First-principles data

r2SCAN meta-GGA gives rhombohedral Pb$_{3}$S$_{3}$SeSn in R3m (remark: doubtful) a conduction-band effective mass of 0.14 m₀.

HSE12+SOC predicts that BaAgCuSe2 in Cmme has an average volume per atom of 25 Å³/atom.

r2SCAN+D3(BJ) predicts that triclinic C$_{16}$H$_{4}$Cl$_{4}$N$_{4}$ in P-1 (1 GPa) has a conduction-band effective mass of 2.10 m₀.

HSE06 hybrid DFT gives MnFe2MgN in P4/mmm a calculated bandgap energy of 0.0 eV.

HSE06 hybrid DFT predicts that monoclinic C$_{4}$HfV$_{2}$W in C2/m has a calculated bandgap energy of 0.0 eV.

GGA-PBEsol predicts that HfZr2N in Immm (+1.5% biaxial strain in the (001) plane) has an average volume per atom of 18 Å³/atom.

r2SCAN+rVV10 gives trigonal P$_{2}$Se in P-3m1 a ΔE$_{f}$ of 0.1 eV/atom.

B1WC gives orthorhombic C$_{2}$H$_{2}$N$_{2}$O in Pnma (2 GPa) a calculated lowest direct bandgap of 5.221 eV.